Formula  Case  Functional  Remark  Result
Mo adatom on Ru(0001)  -  transition-state theory on PBEsol with r2SCAN+rVV10's prefactor  the same calculation in r2SCAN+rVV10 missed its lab check on barriers  rate per path of hopping in the easiest direction (25 °C) 270 s⁻¹; rate per path of hopping in the easiest direction (100 °C) 28000 s⁻¹; rate per path of hopping in the easiest direction (250 °C) 5.6e+06 s⁻¹; rate per path of hopping in the easiest direction (400 °C) 1.1e+08 s⁻¹
unsupported 4-cation-layer (101) slab cleaved from ferroelectric o-HfO<sub>2</sub> (Pca21)  polar along c, 1×2 lateral cell, O²⁻ excess on the positive face and equal deficit on the negative face, each 1 per 73 Å²  r2SCAN on r2SCAN+rVV10 geometries  not checked against measurements  energy of the crystal that it was cut from relative to the bulk monoclinic (P21/c) phase 61.7 meV per cation
the reaction RuO4* → RuO3* + O* on Al-terminated RuAl(100) precovered with 2.8 CH3CH(CH2)CH3 per nm²  1.07 nm² cell  harmonic transition-state theory on RPBE//rev-vdW-DF2  the barrier may be too high, as the path starts above the reactants' lowest state; no saddle, and the path may rise further; may be too fast, as any rise to the separated fragments isn't counted  log10 of the reaction probability per collision from the gas (300 °C, if the layer doesn't block it) 0.0
single gas-phase pair of neutral Be atoms  lowest electronic state found, relative to the separated-atom limit  scalar-relativistic MP2  not checked against measurements  interaction energy (0.25 Å apart) 330.4 eV; interaction energy (0.3 Å apart) 229.6 eV; interaction energy (0.35 Å apart) 163.7 eV; interaction energy (0.4 Å apart) 119.4 eV; interaction energy (0.45 Å apart) 89.18 eV; interaction energy (0.5 Å apart) 68.21 eV
interstitial O near the interface of amorphous HfO2 on amorphous InGaZnO4  1.4 Å into the amorphous InGaZnO4 from interface 1, bonded to 1 O at charge +2, bonded to 1 Ga + 3 Zn at charge -2  TASK  one site in one model; the glass itself may hold the carrier; includes a wider rearrangement of the stack; the defect moves or rebonds away from this site; not converged with the cell's size; the same calculation in HSE06 missed its lab check  transition level above valence band of amorphous InGaZnO4 (+2/0) 0.51 eV
the gas-phase reaction Zr(NMe2)3(NEt2) → Zr(NMe2)2(NEt2) + NMe2  -  ωB97M(2)//PBE0-D3(BJ)  not checked against measurements  bond dissociation enthalpy at 298 K 375.3 kJ/mol
amorphous SiO2 with 4.1 OH per nm²  reaction O-H* + O-Hf(MeCp)2(OMe)* → (O)2Hf(MeCp)2* + MeOH (later ligand exchange; following O-H* + Hf(MeCp)2Me(OMe) → O-Hf(MeCp)2(OMe)* + CH4; the grafted Hf is bonded to one O of the surface), 1.45 nm² cell  HSE06-D3(BJ)//r2SCAN+rVV10  r2SCAN+rVV10 missed its lab check on barriers; one patch of a glass that a learned potential made  activation barrier 0.95 eV; reverse barrier (from the adsorbed products) 0.26 eV; overall barrier (largest rise from any state to a later one, desorption included) 1.00 eV
gas-phase reaction W(CO)5(N2) → W(CO)4(N2) + CO  -  r2SCAN-D4//PBE0-D3(BJ)  this method missed its lab check  bond dissociation enthalpy at 298 K 195.2 kJ/mol